## ScCrO4 (I4_1/amd), (110)-oriented surface, d_slab = 4.8 Å
r2SCAN meta-GGA results
net spin moment: 0.2 μB per atom

## Rh2Cu5NiPd4 (I4mm)
DFT (PBEsol) results
net spin moment: 0.2 μB per atom

## IrRhCo10Ni2 (Pm)
r2SCAN meta-GGA results
net spin moment: 1.5 μB per atom

## Ba3RuFe2O9 (P-3m1)
DFT (PBEsol) results
net spin moment: 0.7 μB per atom